Within r2SCAN, a Ga atom (with a share of the trapped electrons; neighbours O at 1.88, 1.92 and 2.06 Å; nearest metal Ga at 2.47 Å; 1.7 Å from the defect) at an O vacancy holding one H (charge -1; as H on metal; the missing O was bonded to 2 Ga and 1 Zn; nearest metals Ga at 1.3 Å, Ga at 1.7 Å, Zn at 2.1 Å, Ga at 3.0 Å and Ga at 3.5 Å) in amorphous In-Ga-Zn oxide (In:Ga:Zn = 1:4:1) (remark: a learned potential made the glass; metals trap two of the electrons, and in HSE06 such forms are almost never as stable as charge +1) is found to have an increase in s-electron count within the atomic sphere relative to the same atom without the defect of 0.14.
Within r2SCAN, a Ga atom (with a share of the trapped electrons; neighbours O at 1.87, 1.89 and 1.91 Å; nearest metal In at 2.74 Å; 1.62 Å from the defect) at an O vacancy (charge 0; the missing O was bonded to 1 In and 2 Ga; nearest metals Ga at 1.6 Å, Ga at 2.1 Å, In at 2.2 Å, Ga at 3.0 Å and Ga at 3.3 Å) in amorphous In-Ga-O with In:Ga = 1:5 (remark: a learned potential made the glass) is found to have an increase in s-electron count within the atomic sphere relative to the same atom without the defect of 0.14.
Within r2SCAN, a Ga atom (with a share of the trapped electrons; neighbours O at 1.83, 1.86 and 1.91 Å; nearest metal Ga at 2.63 Å; 1.59 Å from the defect) at an O vacancy (charge 0; the missing O was bonded to 3 Ga; nearest metals Ga at 1.4 Å, Ga at 1.6 Å, Ga at 2.0 Å, Zn at 3.4 Å and Ga at 3.5 Å) in amorphous Ga-Zn-O with Ga:Zn = 2:1 (remark: a learned potential made the glass) is found to have an increase in s-electron count within the atomic sphere relative to the same atom without the defect of 0.05.
Within r2SCAN, an In atom (with a share of the trapped electrons; neighbours O at 2.09, 2.27, 2.30, 2.46 and 2.50 Å; nearest metal In at 2.85 Å; 2.3 Å from the defect) at an O vacancy (charge 0; the missing O was bonded to 3 In and 1 Ga; nearest metals In at 1.7 Å, In at 2.3 Å, Ga at 2.5 Å, Ga at 2.8 Å and In at 2.8 Å) in amorphous multicomponent oxide with In, Ga and Zn cations in a mole ratio of 2:3:1 (remark: a learned potential made the glass) is found to have an increase in s-electron count within the atomic sphere relative to the same atom without the defect of 0.13.
An In atom (with a share of the trapped electrons; neighbours O at 2.12, 2.14, 2.20, 2.24 and 2.36 Å; nearest metal Ga at 3.08 Å; 2.83 Å from the defect) at interstitial H (charge -1; as a hydroxyl; nearest metals In at 2.5 Å, Ga at 2.7 Å, In at 2.8 Å, In at 2.8 Å and Ga at 2.9 Å) in amorphous In-Ga oxide (In:Ga = 2:1) was studied in r2SCAN (remark: a learned potential made the glass; it may ionize in a larger cell; metals trap two of the electrons, and in HSE06 such forms are almost never as stable as charge +1; includes a lasting rearrangement of the glass), where its increase in s-electron count within the atomic sphere relative to the same atom without the defect equals 0.05.
Within r2SCAN, a Ga atom (with a share of the trapped electrons; neighbours O at 1.94, 1.95, 2.03 and 2.05 Å; nearest metal Ga at 2.47 Å; 2.64 Å from the defect) at interstitial H (charge -1; as a hydroxyl; nearest metals Zn at 2.4 Å, Zn at 2.5 Å, Ga at 2.6 Å, Zn at 2.7 Å and Ga at 2.9 Å) in amorphous Ga-Zn-O with Ga:Zn = 1:1 (remark: a learned potential made the glass; metals trap two of the electrons) is found to have an increase in s-electron count within the atomic sphere relative to the same atom without the defect of 0.06.
An In atom (with a share of the trapped electrons; neighbours O at 2.18, 2.48 and 2.50 Å; nearest metal Zn at 3.24 Å; 2.26 Å from the defect) at an O vacancy holding two H (charge 0; as one H on metal and a hydroxyl; the missing O was bonded to 3 In; nearest metals In at 2.0 Å, In at 2.2 Å, In at 2.3 Å, Zn at 3.0 Å and In at 3.2 Å) in InGaZnO<sub>4</sub> in the amorphous phase was studied in r2SCAN (remark: a learned potential made the glass; includes a lasting rearrangement of the glass), where its increase in s-electron count within the atomic sphere relative to the same atom without the defect equals 0.43.
Within r2SCAN, a Ga atom (with a share of the trapped electrons; neighbours O at 1.87, 1.89 and 1.91 Å; nearest metal Ga at 2.53 Å; 2.46 Å from the defect) at interstitial H (charge -1; as a hydroxyl; nearest metals Ga at 2.5 Å, Ga at 2.6 Å, In at 2.6 Å, Ga at 2.8 Å and In at 2.8 Å) in amorphous In-Ga oxide (In:Ga = 1:2) (remark: a learned potential made the glass; metals trap two of the electrons, and in HSE06 such forms are almost never as stable as charge +1; includes a lasting rearrangement of the glass) is found to have an increase in s-electron count within the atomic sphere relative to the same atom without the defect of 0.11.
A Zn atom (with a share of the trapped electrons; neighbours O at 1.94, 1.99 and 2.17 Å; nearest metal Zn at 2.44 Å; 1.83 Å from the defect) at an O vacancy holding one H (charge -1; as H on metal; the missing O was bonded to 4 Zn; nearest metals Zn at 1.8 Å, Zn at 1.8 Å, Zn at 2.0 Å, Zn at 2.1 Å and Zn at 2.9 Å) in amorphous In-Zn-O with In:Zn = 1:2 was studied in r2SCAN (remark: a learned potential made the glass; it may ionize in a larger cell; metals trap two of the electrons, and in HSE06 such forms are almost never as stable as charge +1), where its increase in s-electron count within the atomic sphere relative to the same atom without the defect equals 0.06.
An In atom (with a share of the trapped electrons; neighbours O at 2.22, 2.25, 2.29 and 2.44 Å; nearest metal Ga at 2.60 Å; 2.46 Å from the defect) at an O vacancy holding one H (charge -1; as H on metal; the missing O was bonded to 4 In; nearest metals In at 2.2 Å, In at 2.3 Å, In at 2.5 Å, In at 2.6 Å and Ga at 3.5 Å) in amorphous multicomponent oxide with In, Ga and Zn cations in a mole ratio of 3:1:1 was studied in r2SCAN (remark: a learned potential made the glass; it may ionize in a larger cell; metals trap two of the electrons, and in HSE06 such forms are almost never as stable as charge +1), where its increase in s-electron count within the atomic sphere relative to the same atom without the defect equals 0.20.
Within r2SCAN, a Ga atom (with a share of the trapped electrons; neighbours O at 1.91, 1.91 and 1.93 Å; nearest metal Zn at 2.42 Å; 1.98 Å from the defect) at an O vacancy holding one H (charge -1; as H on metal; the missing O was bonded to 1 In, 1 Ga and 2 Zn; nearest metals Ga at 2.0 Å, Zn at 2.1 Å, Zn at 2.1 Å, In at 2.5 Å and Ga at 3.3 Å) in amorphous multicomponent oxide with In, Ga and Zn cations in a mole ratio of 3:1:2 (remark: a learned potential made the glass; it may ionize in a larger cell; metals trap two of the electrons, and in HSE06 such forms are almost never as stable as charge +1) is found to have an increase in s-electron count within the atomic sphere relative to the same atom without the defect of 0.13.